Computed values

Within r2SCAN + Boltzmann transport with a constant mean free path, cubic Laves phase Al2La (space group Fd-3m) (r2SCAN structure) (remark: not checked against measurements) is found to have a [ρ(B) − ρ(0)]/ρ(0) (orbital, B ⊥ J, mean of three axes, Bλ = 100 T nm) of 1.8 %, a [ρ(B) − ρ(0)]/ρ(0) (orbital, B ⊥ J, mean of three axes, Bλ = 1000 T nm) of 40 %, a three-axis-averaged longitudinal orbital magnetoresistance at Bλ = 100 T·nm of 0.62 % and a three-axis-averaged longitudinal orbital magnetoresistance at Bλ = 1000 T·nm of 14 %. Within transition-state theory on HSE06-D3(BJ)//r2SCAN+rVV10, the reaction O-[C3H9Si]* + MoCl5 → O-MoCl4* + [C3H9Si]Cl at a full inhibitor layer of (dimethylamino)trimethylsilane (bound by SiMe3(NMe2) + H* → SiC3H9* + C2H7N; 2.7 per nm²) on model native oxide of W: a-WO₃, 4.1 OH nm⁻² (A = 1.46 nm², P = 10 Pa) (remark: not checked against measurements; a surface atom is drawn up, over an unknown barrier; an unconfirmed saddle; one patch of a glass that a learned potential made; with estimated vibrations) is found to have a log10(r_net / s⁻¹) per site at 250 °C, competing reactions neglected of -17.4, a log10(r_net / s⁻¹) per site at 400 °C, competing reactions neglected of -13.9 and a log10(r_net / s⁻¹) per site at 550 °C, competing reactions neglected of -11.7. aqueous Si-O bond rupture in the Si(NHSiH₃)(OSiH₃)(OH)-OSiH₃ cluster model of Si oxynitride with HF and H₃O⁺ as co-reactants (explicit solvation by 3 extra waters, 1 molar etchant in preassociated form, associative channel) was studied in B3LYP-D4/C-PCM (remark: this method missed its lab check), where its free-energy increase ΔG at 25 °C between the two states identified by ωB97M-V as setting the barrier equals 36.5 kJ mol⁻¹. Within ωB97M-V/SMD//B3LYP-D4, the aqueous cleavage of the Zr-O bond of Zr(OH)3-OZr(OH)3 (a cluster model of ZrO2) by HO2⁻ (keeping its O-O bond) (3 further explicit waters, etchant at 1 mol/L, a path on which the metal first binds the new group) (remark: this method missed its lab check; includes the metal's uptake of water; the metal may hold too few waters; forms with a further bridge, which can be much lower, were left out) is found to have a relative electronic energy of the pre-reactive complex (separated reactants set to zero) of -155.2 kJ mol⁻¹, an electronic energy of intermediate I1 (bond retained, non-aqua ligand newly attached to the metal) measured from the separated-reactant limit of -165.1 kJ mol⁻¹, a second-step (H transfer) transition-state electronic energy relative to the reactants at infinite separation of -154.0 kJ mol⁻¹, an IM2 electronic energy vs. isolated reactants (non-water ligand added to metal, target bond unbroken) of -179.0 kJ mol⁻¹, an electronic energy of the third transition state relative to the separated reactants (Zr-O forms and H transfer) of -157.1 kJ/mol and an electronic energy of the third intermediate relative to the separated reactants (with the bond whole and a new group other than water on the metal) of -206.1 kJ/mol. an O vacancy holding one H in amorphous In-Zn oxide (In:Zn = 5:1) (charge 0, with H bonded to In at 2.07 Å, In at 2.15 Å, In at 2.25 Å, and 2.60 Å from the nearest O) was studied in DFT (r2SCAN) (remark: a learned potential made the glass), where its net Bader charge of H equals -0.51 e. Within HSE06 + Boltzmann transport with a constant relaxation time, orthorhombic AlPt₂ (space group #51) (r²SCAN geometry, b < c < a setting) (remark: the same calculation in r2SCAN missed its lab check on Hall coefficients for a constant mean free path; the mean Hall coefficient's sign depends on the scattering that is assumed) is found to have a normal Hall coefficient at 295 K (low field along a, negative for n-type conduction) of -18.3 ×10⁻¹⁰ m³/C, a normal Hall coefficient at 295 K (low field along b, negative for n-type conduction) of -12.2 ×10⁻¹⁰ m³/C, an ordinary Hall coefficient R0 in the low-field limit (T = 295 K, H ∥ c, negative for electrons) of 0.262 ×10⁻¹⁰ m³/C and a directional mean of the ordinary Hall coefficient for ωcτ ≪ 1 at 295 K (RH < 0 for electrons) of -10.1 ×10⁻¹⁰ m³/C. the gas-phase dissociative electron attachment e⁻ + InOI → InI⁻ + O was studied in r2SCAN-D4//ωB97X-D3(BJ) (remark: not checked against measurements), where its thermodynamic threshold (T = 0 K) equals 1.76 eV. the intermediate in the aqueous cleavage of the Si-Cl bond of Si(SiH3)3-Cl (a cluster model of silicon after a halogen's etch) by H3PO4 (3 further explicit waters, etchant at 1 mol/L, associative path; at this point: adduct) was studied in ωB97M-V/SMD//B3LYP-D4, where its Wiberg bond index of the Si–Cl bond to the leaving group equals 0.30, its net atomic charge of the silicon centre from intrinsic atomic orbitals equals 0.36 e, its IAO charge on the leaving Cl equals -0.68 e and its Wiberg bond index (WBI) for the new Si-O bond equals 0.45. BaSnO₃ crystallized in a perovskite lattice ((110) film at -2% biaxial strain, space group Cmmm) was studied in r2SCAN+rVV10 (remark: not checked against measurements; functionals give different space groups), where its effective number of nearest neighbors around Sn equals 6, its maximum Sn displacement from the ideal position equals 0.00 angstrom and its maximum O displacement from the ideal position equals 0.00 angstrom. Within HSE06 (partly with r2SCAN force constants) + T-matrix and Boltzmann transport, a Sb-for-Si substitution (SbSi) in β-silicon nitride (q = -1, Sb relaxed off-site to a vacancy–interstitial-like geometry, no electron–phonon scattering, defect density 1e20 cm⁻³, T = 300 K, relaxation time approximation) (remark: the same calculation in r2SCAN missed its lab check on dopants that give free carriers; the defect's scattering is probably a little low; this method makes the pure crystal's conductivity far too high) is found to have an upper cutoff frequency for 50% of the cumulative phonon thermal conductivity of 2.7 THz and a phonon MFP Λ at κ_cum/κL = 50% of 120 nm. Within ωB97M-V//ωB97X-D3(BJ), the gas-phase dissociation Sn(SMe)4⁻ → Sn(SMe)3 + SMe⁻ (remark: not checked against measurements) is found to have a ΔE of dissociation at 0 K of 2.14 eV. Beryllium vacancies in wurtzite beryllium oxide (q = -2) was studied in DFT-PBEsol (remark: a lower structure may have been missed; this charge state may not be the stable one), where its distance of the 3 nearest-neighbour O atoms from the vacant lattice site equals 1.79 angstrom and its vacancy–O distance (4th nearest O atom) equals 1.83 angstrom. CHC adsorbed on the Co/Si termination of CoSi(100) was studied in rev-vdW-DF2, where its nearest surface Si distance from adsorbate C equals 1.83 angstrom, its nearest surface Co distance from adsorbate C equals 1.96 angstrom, its d_C–C of the adsorbed species equals 1.28 angstrom and its C–H bond length in the adsorbate equals 1.08 angstrom. Within harmonic transition-state theory on RPBE//rev-vdW-DF2, the surface step WBr₂* + H* ⟶ WBr* + HBr* on tetragonal WSi₂(112) terminated by Si (remark: only an estimate, as no saddle converged) is found to have a log10 of the forward rate coefficient in s⁻¹ per surface site at 200 °C, for unit coverages of the reactants of -1.9, a log10 of the forward rate coefficient in s⁻¹ per surface site at 300 °C, for unit coverages of the reactants of 0.8, a log10 of the forward rate coefficient in s⁻¹ per surface site at 400 °C, for unit coverages of the reactants of 2.7 and a log10 of the site-normalized backward rate constant in s⁻¹ at unit coverages, 300 °C of 12.0. Within PBE0-D3(BJ)/SMD//B3LYP-D4, the hydrolysis of Si(NHSiH₃)(OSiH₃)(OH)-OSiH₃ (a SiON cluster model) at the Si-O bond by liquid water (microsolvated by 3 additional waters, in pure water, associative channel) (remark: this method missed its lab check) is found to have a largest free energy barrier at 25 °C measured from the reactants or any preceding minimum of 76.3 kJ mol⁻¹ and a log₁₀(k_TST/s⁻¹) per bond (pure H₂O, 25 °C) of -0.6. Within ωB97X-D3(BJ), gaseous RuMe4⁺ (doublet, cation of: tetramethylruthenium) is found to have a Hirshfeld charge on Ru of 0.70 e, a Hirshfeld charge per methyl ligand of 0.07 e, a Ru Hirshfeld spin population of 0.91 and a Hirshfeld spin population ρ_spin of each coordinated methyl group of 0.02. A surface Cu atom (bonded to 9 Cu, and to F of the adsorbate; level with the adsorbate-free surface's top heavy atom; one of 3 alike) beside adsorbed atomic F on bare Cu(111) (coverage 1.14 per nm²) was studied in r2SCAN ΔSCF on r2SCAN+rVV10 geometries (remark: its lab check passed, but had no case like this), where its Fermi-referenced Cu 2p3/2 XPS binding energy calibrated to a single measured peak equals 932.34 eV, its Cu 2p3/2 core-level shift with respect to the substrate line equals -0.46 eV, its initial-state contribution to the Cu 2p3/2 core-level shift relative to the substrate peak equals -0.54 eV and its relaxation contribution to the Cu 2p3/2 chemical shift with respect to the substrate peak equals 0.08 eV. Within r2SCAN+rVV10, monoclinic (P21/c) ZrO₂ with Al on 6.25% and Ge on 3.12% of cation sites and compensating vacancies on 1.56% of O sites (σ = 0, single SQS configuration, Zr₂₉Al₂GeO₆₃) is found to have a density (ρ) of 5.666 g/cm^3 and an effective IR-active phonon frequency of 346 cm⁻¹. Within PBE0-D3(BJ) on r2SCAN+rVV10 geometries, one CH4 molecule in a-SiO₂ (normal density, bond-switching model) (bottleneck geometry for a single cell: centre to nearest atom of the empty glass 2.23 Å, ring composition 7 Si and 7 O, shortest guest–glass separation H···O 1.95 Å) (remark: not checked against measurements; the glass is a bond-switching model) is found to have an Ea for permeation (highest transition state on the easiest route through the glass vs. the free gas) of 1.33 eV and an overall diffusion barrier along the optimal minimum-energy path (MEP) through the glass, referenced to the lowest-energy site of 1.53 eV. gaseous WF2(OH) (name: difluoro(hydroxo)tungsten) was studied in B2GP-PLYP-D3(BJ)//ωB97X-D3(BJ) (remark: a ground state's spin is unsure), where its ΔE_elec (doublet − quartet) equals 0.05 eV. Within rev-vdW-DF2, the reaction Rh(acac)(cod)* → Rh(cyclo[CH2CH2CHCHCH2CHCHCH])(acac)* + H* on Rh(111) precovered with 5.1 H per nm² (1.57 nm² cell, acac: acetylacetonate, cod: 1,5-cyclooctadiene) is found to have a C-H bond length in the transition state (breaking bond) of 1.56 angstrom, a magnitude of the imaginary frequency at the transition state in the rigid-slab approximation of 828 cm⁻¹, a q_Bader(ads) at the TS of -0.37 e and a zero-point vibrational energy correction to the forward reaction barrier of -0.19 eV. the aqueous oxidation of the Si-Sb bond of SiH2(OH)-SbH2 (a cluster model of antimony-doped silicon) by H2O2 (3 additional H2O treated explicitly, etchant at 1 mol dm⁻³, oxidation in one elementary step as an alternative to the lowest route found) was studied in r2SCAN-D4/SMD//B3LYP-D4 (remark: this method missed its lab check), where its largest free energy barrier at 25 °C measured from the reactants or any preceding minimum equals 53.1 kJ mol⁻¹. Within r2SCAN+rVV10, the reaction Si-Si + NH3 → Si-NH2 + H-Si of one molecule with one Si-Si bond in amorphous SiC:H with a hydrogen content of 42 at.% (simulation cell Si₄₀C₄₄H₆₀) (for cleavage of one typical 2.33 Å bond between the Si under attack (bound to 1 H, 1 C, 2 Si) and the departing Si (bound to 3 C, 1 Si, at 99°, 103° and 114° to that bond)) (remark: this method missed its lab check on reaction energies; the glass is a bond-switching model; other bonds change too) is found to have a ΔEr with respect to the isolated gas molecule and the empty glass host (exothermic if < 0) of 1.49 eV. The reaction O-H* + SiH(NMe2)3 → O-SiH(NMe2)2* + HNMe2 (first ligand exchange) on hydroxylated bixbyite In2O3(111), with 3.4 bridging OH per nm² (1.78 nm² cell) was studied in RPBE//r2SCAN+rVV10 (remark: r2SCAN+rVV10 missed its lab check on barriers), where its activation energy from the adsorbed state equals 1.28 eV, its energy of the transition state above the separated reactants equals 1.84 eV, its Eb,rev referenced to the adsorbed products equals 1.94 eV and its Ea,overall incl. desorption (largest energy increase from any state to a later one) equals 1.84 eV. Within rev-vdW-DF2//r2SCAN+rVV10, the reaction 1/2 H2(g) → H(surface) on reconstructed, initially clean β-Ga₂O₃(010) surface with 2.9 adsorbed H atoms per nm² (in-plane supercell area: 1.37 nm2) (remark: not checked against measurements; a rebuilt layer, which a real surface needn't reach) is found to have a mean reaction energy between zero coverage and this coverage of -0.63 eV. the gas-phase reaction As(CF3)3 → As(CF3)2 + CF3 was studied in ωB97M-V//PBE0-D3(BJ), where its BDE at 298 K equals 258.0 kJ mol⁻¹, its free energy change ΔG for the reaction at 298 K, 1 bar equals 199 kJ mol⁻¹, its free energy change ΔG for the reaction at 500 K, 1 bar equals 158 kJ mol⁻¹ and its free energy change ΔG for the reaction at 700 K, 1 bar equals 117 kJ mol⁻¹. CH₃C(CH₃)N on the (111) surface of nickel was studied in rev-vdW-DF2, where its nearest surface Ni distance from adsorbate C equals 2.34 angstrom, its nearest surface Ni distance from adsorbate N equals 1.85 angstrom, its d_C–C of the adsorbed species equals 1.50 angstrom and its C–N bond length in the adsorbate equals 1.33 angstrom. The reaction Cl* + H* → HCl(g) (recombinative desorption) at two top atoms that surface each other across a trough (Si-Cl and Si-H) on otherwise H-covered Si(110) (1.25 nm² cell) was studied in r2SCAN+rVV10 (remark: not checked against measurements), where its reaction energy ΔEr to the isolated products equals 3.12 eV, its surface reaction energy excluding product desorption equals 2.89 eV and its product desorption energy equals 0.22 eV. An O atom (bonded to 4 In at 2.10 to 2.29 Å) in amorphous In-Ga-Zn-O (In:Ga:Zn = 3:1:2) (no defects, quench #1) was studied in HSE06 on r2SCAN geometries (remark: such values missed their lab check; a learned potential made the glass), where its nuclear quadrupole coupling constant C_Q of ¹⁷O equals 3.10 MHz. Within DFT-PBEsol, randomly located titanium vacancy defects (V_Ti) in tetragonal titanium trialuminide (space group #139) (DO22 structure, 6.2 defects/100 lattice sites = 25% of Ti positions) is found to have a D_calc of 3.15 g/cm^3 and a volume dilatation referred to a perfect lattice of as many sites (uncertain by no less than 0.5 percentage points) of -1.0 %. An O atom (bonded to 2 In and 1 Zn; 2.88 Å from the defect) at interstitial H (charge -1; as a hydroxyl; nearest metals Zn at 2.7 Å, In at 2.7 Å, Ga at 3.0 Å, Ga at 3.1 Å and In at 3.2 Å) in low-density amorphous InGaZnO₄ (5.24 g/cm³) was studied in HSE06 on r2SCAN geometries (remark: such values missed their lab check; a learned potential made the glass; metals trap two of the electrons, and in HSE06 such forms are almost never as stable as charge +1; includes a lasting rearrangement of the glass), where its nuclear quadrupole coupling constant C_Q of ¹⁷O equals 5.85 MHz. an isolated pair of neutral N and Cr atoms (lowest electronic state found, relative to the separate atoms) was studied in scalar-relativistic ωB97M-V (remark: not checked against measurements), where its two-body interaction energy at 0.8 Å separation equals 57.21 eV, its two-body interaction energy at 0.9 Å separation equals 30.04 eV, its two-body interaction energy at 1 Å separation equals 15.01 eV, its two-body interaction energy at 1.1 Å separation equals 6.350 eV, its two-body interaction energy at 1.2 Å separation equals 1.318 eV and its two-body interaction energy at 1.3 Å separation equals -1.441 eV.